DFT results

Formula & Case & Method & Remark & Result \\
\hline
α-cristobalite SiO2(101) with 2.4 OSiMe3 and 2.4 OH per nm² & C atom (in a molecule with no bond to the surface; bonded to 3 H and C) of intact adsorbed BuOH, coverage 0.61 per nm² & HSE06 ΔSCF on r2SCAN+rVV10 geometries & its lab check passed, but had no case like this; one of several forms of this termination & C 1s binding energy (referenced to the vacuum level of the adsorbate-free surface, calibrated to one measured line) 289.67 eV \\
OH-terminated m-HfO2(-111) (terminal OH: 2.3 nm⁻², bridging OH: 2.3 nm⁻²) & C atom (bonded to 3 H and C; one of 3 alike) of intact adsorbed dicobalt hexacarbonyl tert-butylacetylene, coverage 0.76 per nm² & r2SCAN ΔSCF on r2SCAN+rVV10 geometries & its lab check passed, but had no case like this; less sure, as electrons probably drifted into a level that the hole pulls down & C 1s binding energy (referenced to the vacuum level of the adsorbate-free surface, calibrated to one measured line) 290.43 eV \\
clean monoclinic ZrO2(-111) slab & C atom (bonded to 2 H, N and C; one of 4 alike) of intact adsorbed SiH2(NEt2)2, coverage 0.75 per nm² & PBEsol ΔSCF on r2SCAN+rVV10 geometries & its lab check passed, but had no case like this & C 1s binding energy (referenced to the vacuum level of the adsorbate-free surface, calibrated to one measured line) 290.55 eV \\
bare Ru(0001) & C atom (in C5O5W; bonded to O and W, and to 3 Ru of the surface) of the adsorbed product of the step W(CO)6 → W(CO)5* + CO*, coverage 0.99 per nm² & PBEsol ΔSCF on r2SCAN+rVV10 geometries & its lab check passed, but had no case like this; the product may have lower forms & C 1s core-level binding energy (CLBE, Fermi-level reference, aligned to one measured peak) 285.51 eV \\
a-Al2O3 with OH coverage of 7.2 nm⁻² & C atom (bonded to 2 H, N and C) of intact adsorbed EtNH2, coverage 0.90 per nm² & HSE06 ΔSCF on r2SCAN+rVV10 geometries & one small patch, and a learned potential made the glass; the surface is metastable, as it has a lower form & C 1s binding energy (referenced to the vacuum level of the adsorbate-free surface, calibrated to one measured line) 291.77 eV \\
bare (111)-oriented copper surface & C atom (in C6H14N; bonded to 3 H and C; one of 4 alike) of the adsorbed product of the step SiH3(NiPr2) → SiH3* + NiPr2*, coverage 1.14 per nm² & r2SCAN ΔSCF on r2SCAN+rVV10 geometries & its lab check passed, but had no case like this; the product may have lower forms & C 1s core-level binding energy (CLBE, Fermi-level reference, aligned to one measured peak) 284.27 eV \\
bare β-Ga2O3(010) & C atom (bonded to H, N and C; one of 2 alike) of intact adsorbed pyridine, coverage 0.73 per nm² & PBEsol ΔSCF on r2SCAN+rVV10 geometries & its lab check passed, but had no case like this; the surface is metastable, as it has a lower form & C 1s binding energy (referenced to the vacuum level of the adsorbate-free surface, calibrated to one measured line) 292.14 eV \\
Si(100)-(2×1):Cl with Cl–Si–Si–Cl dimers & C atom (in C13H17HfO; bonded to 3 H and C; one of 2 alike) of reacted Hf(MeCp)2Me(OMe) (split into C13H17ClHfO (with Cl from the slab, with no bond to the surface) and CH3 (on Si)), coverage 0.42 per nm² & r2SCAN ΔSCF on r2SCAN+rVV10 geometries & its lab check passed, but had no case like this; other products may be lower & C 1s binding energy (referenced to the vacuum level of the adsorbate-free surface, calibrated to one measured line) 289.90 eV \\